DFT results

1. WMoTe4 in P-6m2: rev-vdW-DF2 a-axis lattice constant 3.535 Å, c-axis lattice parameter 14.07 Å
2. In in Im-3m, Bi substituting for In, 1 in 32: r2SCAN a-axis lattice constant 3.778 Å, average distance from the dopant site to its 8 nearest neighbors 3.300 Å, relative change in mean atomic volume 1.048 %
3. layered hexagonal aluminum nitride, Mg at the Al position, 1 in 16: PBEsol a-axis lattice constant 3.308 Å, c-axis lattice parameter 4.177 Å, average distance from the dopant site to its 5 nearest neighbors 2.064 Å, relative change in mean atomic volume 1.319 %
4. monoclinic Al2Ga2AsPSb2 in Pm: PBE a-axis lattice constant 7.256 Å, length of lattice vector b 4.189 Å, c-axis lattice parameter 7.271 Å
5. orthorhombic HfTiSi4 in F222: PBE a-axis lattice constant 4.940 Å, length of lattice vector b 8.472 Å, c-axis lattice parameter 8.750 Å, mass density 6.142 g/cm³, average distance from each atom to its closest neighbor 2.594 Å, shortest interatomic distance 2.577 Å
6. TiFe in Pm-3m, Ag substituting for Fe, 1 in 16: PBEsol a-axis lattice constant 2.934 Å, average distance from the dopant site to its 8 nearest neighbors 2.622 Å, relative change in mean atomic volume 2.196 %
7. orthorhombic NaScCl4 in Pbcn, Se at the Cl position (next to 1 Sc), 1 in 16: PBE a-axis lattice constant 6.337 Å, length of lattice vector b 15.71 Å, c-axis lattice parameter 6.452 Å, mean nearest-neighbor distance d_NN of the dopant site 2.612 Å, relative change in mean atomic volume 1.039 %
8. hexagonal Mg17La2 in P6_3/mmc, In at the Mg position (12-fold site), 1 in 34: PBE a-axis lattice constant 10.36 Å, c-axis lattice parameter 10.13 Å, average distance from the dopant site to its 12 nearest neighbors 3.249 Å, relative change in mean atomic volume -0.226 %
9. HfTiN2 in C2: PBEsol a-axis lattice constant 5.357 Å, length of lattice vector b 9.277 Å, c-axis lattice parameter 5.351 Å
10. BiSbSeTe2, freestanding sheet: LDA a-axis lattice constant 4.193 Å, average distance from each atom to its closest neighbor 2.946 Å, separation of the outermost nuclei along the surface normal 7.263 Å, mean Se–neighbor distance (3 nearest neighbors) 2.840 Å
11. A15 Ta3Au, Zn at the Au position, 12.5% Zn: PBEsol a-axis lattice constant 5.167 Å, average distance from the dopant site to its 12 nearest neighbors 2.826 Å, relative change in mean atomic volume -0.324 %
12. monoclinic AlPN2 in C2/m: rev-vdW-DF2 a-axis lattice constant 13.81 Å, length of lattice vector b 2.896 Å, c-axis lattice parameter 5.190 Å, mass density 2.875 g/cm³, average distance from each atom to its closest neighbor 1.718 Å, angle between the a and c axes of the conventional cell 106.9 °
13. rock-salt zirconium nitride, Ti at the Zr position, 1 in 16: PBEsol a-axis lattice constant 4.535 Å, average distance from the dopant site to its 6 nearest neighbors 2.222 Å, relative change in mean atomic volume -1.150 %
14. trigonal Cd5HgTe6 in P3m1: PBE a-axis lattice constant 4.680 Å, c-axis lattice parameter 23.02 Å
15. hexagonal SrCuP in P6_3/mmc, Te at the P position, 1 in 8: r2SCAN a-axis lattice constant 4.129 Å, c-axis lattice parameter 8.697 Å, average distance from the dopant site to its 3 nearest neighbors 2.625 Å, relative change in mean atomic volume 3.430 %
16. Ga2SeS, sheet: PBEsol a-axis lattice constant 3.670 Å, average distance from each atom to its closest neighbor 2.408 Å, separation of the outermost nuclei along the surface normal 4.729 Å, mean S–neighbor distance (3 nearest neighbors) 2.370 Å